Simulation summary

HI* → H* + I* on PF₃-precovered Ir(111) (2.9 PF₃/nm²), in-plane cell area 1.03 nm²; rev-vdW-DF2 (remark: this method missed its lab check on clean surfaces' barriers; the saddle is mainly another motion than the bond's breaking); ETS − EIS, with the adsorbed reactant as initial state: 0.11 eV; Ea,rev (from separately adsorbed products): 1.75 eV
N₂H₄* → 2 NH₂* on I-precovered Mo(321) (6.3 I/nm²), in-plane cell area 1.11 nm²; r²SCAN+rVV10//rev-vdW-DF2 (remark: the same calculation in rev-vdW-DF2 missed its lab check on clean surfaces' barriers; the barrier may be too high, as the path starts above the reactants' lowest state); ETS − EIS, with the adsorbed reactant as initial state: 0.79 eV; Ea,rev (from separately adsorbed products): 3.78 eV; change in apparent activation energy relative to the clean surface, both measured from the gas phase: 1.10 eV